Computed values

WGe2 (I4/mmm, No. 139)
functional: HISS
average DOS within approximately ±0.4 eV of the Fermi level: 0.123 states/eV per atom

Zr4NbCN4 (Cm, No. 8)
functional: DFT-PBEsol
average DOS within approximately ±0.4 eV of the Fermi level: 0.347 states/eV per atom